[r²SCAN] a-InGaZnO4 (low density, 5.24 g/cc), Zn atom (bonded to 4 O; 3.90 Å from the defect) at an O vacancy holding two H (charge 0; as two H on metals; the missing O was bonded to 2 In and 2 Zn; nearest metals Zn at 2.1 Å, In at 2.2 Å, Zn at 2.6 Å, In at 3.2 Å and Ga at 3.4 Å) (remark: such values missed their lab check; a learned potential made the glass; includes a lasting rearrangement of the glass): C_Q (e²qQ/h) of ⁶⁷Zn = -33.2 MHz, ηQ = 0.64